Y5Ir4In (P4/mmm) | PET-OMAD-S (machine-learned potential) | formation energy: -0.73 eV per atom
orthorhombic GaZr$_{2}$Y (Cmcm) | SCAN+rVV10 (remark: doubtful: it includes the strain energy of another functional's geometry) | formation energy: -0.39 eV per atom
rhombohedral InBP$_{2}$(11-20) surface (R3m), thickness t = 5.4 Å | DFT (r2SCAN) | work function: 4.83 eV
GaAl4PSb4 (Cm), neutral Al-on-Sb antisite (next to 3 Al and 1 Ga), 30-atom cell, from the pure elements | DFT (LDA) (remark: doubtful: it includes the strain energy of another functional's geometry) | formation energy: 2.28 eV
Rb5Cl4I (C2/m), (100) surface, 6.8 Å film | vdW-DF2 | electron affinity: 2.63 eV
monoclinic Sb$_{2}$SSeI$_{2}$ (Pm), neutral point defect S$_{\mathrm{I}}$ (3-fold site), 24-atom simulation cell, with respect to the elemental phases | HSE06+D3(BJ) (remark: doubtful: it includes the strain energy of another functional's geometry) | formation energy: 1.61 eV
monoclinic Sn$_{4}$CuAu$_{2}$ (C2/m), neutral point defect V$_{\mathrm{Sn}}$ (5-fold site), 28-atom simulation cell, with respect to the elemental phases | r2SCAN+SOC (remark: doubtful: it includes the strain energy of another functional's geometry) | formation energy: 1.29 eV
trigonal Y$_{3}$Sb$_{2}$Se(11-20) surface (P-3m1), thickness t = 8.5 Å | r2SCAN+D3(BJ)-ATM | density of states within about 0.2 eV of the Fermi level: 0.434 states/eV per atom
Ir4CoAl5 (P4/mmm), Cu substituting for Co, 1 in 4 | MACE-MPA-0 (machine-learned potential) | substitution energy: 0.72 eV
Ni3AgSn2Sb (Cm), (010) surface, 6.2 Å film | GAM (remark: doubtful: it includes the strain energy of another functional's geometry) | surface energy: 0.72 J/m²
trigonal KBiS$_{2}$ (potassium bismuth sulfide) (P-3m1), (10-10) surface, thickness t = 10.5 Å | DFT-PBEsol | surface energy: 0.34 J/m²
Mo6Ag (Fmmm), (010) surface, 6.6 Å film | DFT-PBEsol | surface energy: 2.76 J/m²
trigonal PbGaIO$_{6}$(11-20) surface (P312), thickness t = 7.8 Å | r2SCAN+rVV10 | ionization potential: 7.37 eV
tetragonal Rh$_{8}$Nb(001) surface (I4/mmm), thickness t = 5.7 Å | DFT-PBEsol | work function: 4.90 eV
cubic Al$_{4}$Ni$_{16}$Nb$_{3}$Ta (P-43m) | DFT (r2SCAN) (remark: doubtful: the cell and its end members may not have kept one structure) | energy of mixing from NbNi4Al and TaNi4Al in the F-43m structure: -0.246 meV/atom
orthorhombic AgScSe$_{2}$(100) surface (P2$_{1}$2$_{1}$2$_{1}$), thickness t = 9.9 Å | hybrid DFT (HSE06) | ionization potential: 5.81 eV
trigonal BiCo$_{2}$O$_{6}$ (P-31m) | DFT-PBEsol | bulk modulus: 138 GPa
tetragonal GaAu$_{2}$MgBa (I-4m2), neutral point defect Mg$_{\mathrm{Au}}$, 25-atom simulation cell, with respect to the elemental phases | mBEEF (remark: doubtful: it includes the strain energy of another functional's geometry) | formation energy: 1.73 eV
Ta7PbW8 (Amm2), middle pair | EAM (force field) | interaction energy of the pair (negative for attraction): -0.404 eV
triclinic Ga$_{4}$Al$_{2}$P$_{5}$As (P1) | r2SCAN+D3(BJ)-ATM | hole mass (harmonic mean over directions): 0.261 m_e | energy of mixing from Ga6P5As and Al6P5As in the C2 structure: 4.653 meV/atom
rhombohedral ZnRh$_{3}$Ca$_{2}$ (R-3m), neutral point defect V$_{\mathrm{Rh}}$, calculated in a cell of 24 atoms | DFT (r2SCAN) | density of states within about 0.4 eV of the Fermi level: 0.698 states/eV per atom
Sn$_{4}$Zn$_{2}$Sr$_{3}$, film, in (110) orientation,, ≈9-Å-thick layer with the outermost Sn substituted by Pb, indices in the ordered crystal's lattice basis | DFT (r2SCAN) | density of states within about 0.2 eV of the Fermi level: 0.487 states/eV per atom
tetragonal Ga$_{3}$NP$_{2}$ (I-4m2), neutral point defect Ga$_{\mathrm{i}}$, 30-atom simulation cell, with respect to the elemental phases | DFT (r2SCAN) | formation energy: 1.61 eV
Hf5Se7Te3 (Cm), neutral Te interstitial, 30-atom cell | vdW-DF-cx | calculated gap between filled and empty levels: 0.033 eV